First-principles data

| crystal | space group | system | theory | result |
|---|---|---|---|---|
| GeTe | - | sheet, +2% biaxial strain in its plane | DFT-PBEsol | strain energy E$_s$ 6.311 meV per atom; average in-plane stress (tensile positive) 1.181 N/m |
| HfSnSe$_4$ | P$\bar{4}$m2 | pressure: 2 GPa | rSCAN | N(E) within ~0.2 eV of E$_F$ 0.143 states/eV per atom |